Simulation summary

Crystal & System & Method & Remark & Result \\
\hline
2H-AlN & Mg replacing Al complexed with Mg replacing Al, charge 0, spin 1, about Cs symmetry, nucleus: N with 2 Al at 1.87 Å and 2 Mg at 2.02 to 2.19 Å, with the most spin & HSE06 & - & principal ¹⁴N hyperfine value (smallest in size) -8.77 MHz; principal ¹⁴N hyperfine value (middle in size) -9.22 MHz; principal ¹⁴N hyperfine value (largest in size) 40.4 MHz; core-polarization part of the isotropic ¹⁴N hyperfine coupling -16.4 MHz \\
amorphous gallium zinc oxide with an atomic Ga:Zn ratio of 1:1 & Zn atom (bonded to 4 O; 3.71 Å from the defect) at an O vacancy (charge +2; the missing O was bonded to 2 Ga and 1 Zn; nearest metals Ga at 3.0 Å, Zn at 3.0 Å, Ga at 3.0 Å, Ga at 3.0 Å and Ga at 3.7 Å) & r2SCAN & such values missed their lab check; a learned potential made the glass; includes a lasting rearrangement of the glass & quadrupole coupling C_Q of ⁶⁷Zn 17.5 MHz; field-gradient asymmetry η 0.70 \\
the reaction Hf(MeCp)2(NH2)* + H* → Hf(MeCp)(NH2)* + MeCpH* on Hf/N-terminated HfN(100) & MeCpH: 1-methylcyclopentadiene & r2SCAN+rVV10//rev-vdW-DF2 & this method puts whole depositions too far uphill & reaction energy (each species adsorbed separately) 0.08 eV \\
HCOOH* → HCO* + OH* on Mo(321) precovered with 10.8 F atoms/nm² & surface cell area 1.11 nm² & RPBE//rev-vdW-DF2 & the reactant is unbound in this method, so this means little & activation barrier from the adsorbed reactant 1.04 eV \\
zinc blende Zn0.67Mg0.33O doped with In on 4.17% of cation sites, charge-compensated by cation vacancies on 2.08% of cation sites & σ = 0, single SQS configuration, Zn29Mg16In2O48 & PBEsol & not checked against measurements & lattice constant a 4.575 Å \\
Ir(111)-(2×2) with 0.25 ML of O in fcc sites & F atom (bonded to Ti; one of 2 alike) of intact adsorbed TiF4, 0.98 nm⁻² coverage & r2SCAN+rVV10 & partly dissociated, with a bond stretched by over 18%; a bond of the surface opens & bond length F-Ti 1.78 Å; height above the adsorbate-free surface's top heavy atom 2.3 Å \\
(110) face of GaP, otherwise bare & reaction H2(g) + CH3* → H* + CH4(g) (exchange with a surface group; the molecule's H atom bonds to the surface group's C atom, and the rest of the molecule stays on the surface) at a surface Ga atom, with H bonded to a neighboring P, cell area 1.25 nm² & r2SCAN+rVV10 & not checked against measurements; a state may be no true minimum & adsorption energy before reaction (negative if bound) -0.10 eV \\
monoclinic P21/c HfO2 co-doped with Sc (9.38%) and V (9.38%) on the cation sublattice & σ = 0, single SQS configuration, Hf26Sc3V3O64 & r2SCAN+rVV10 & not checked against measurements & mean optical permittivity 4.95 \\